Simulation summary

compound	symmetry	theory	remark	excess enthalpy over a mechanical mixture of I-42m In4AsSb3 and I-42m Al4AsSb3 [meV per atom]
Al2In2AsSb3	C2	rSCAN	doubtful: it includes the strain energy of another functional's geometry	0.667